Calculated properties

crystal  symmetry  functional  E_f [eV/atom]
AgMg3Fe2O4(BO3)2  Pbam  r2SCAN+U  -2.27